- (0001)-oriented AlB2-type ZrB2 surface (P6/mmm), Zr termination above 2 B: r²SCAN work function φ 4.60 eV; vs measured: work function = 4.58 eV (single crystal, (0001) face)
- orthorhombic La2TiO5, Al-for-Ti substitution (AlTi): r2SCAN with HSE06 band edges unpaired-electron count n_unp at a net charge of +2 1, unpaired-electron count n_unp at a net charge of +1 0.00, unpaired-electron count n_unp at a net charge of -1 0.00
- Li2SeO4·H2O (P21), (001) surface, ending in H over O: r²SCAN calculated energy gap at the surface 4.94 eV
- wurtzite AlN (P63mc), Hf on Al's site next to Hf on Al's site: r²SCAN (2+/1+) double donor level above the valence band 3.02 eV, (1+/0) donor level above the valence band 3.85 eV, (0/1-) acceptor level above the valence band 4.48 eV, (1-/2-) double acceptor level above the valence band 5.06 eV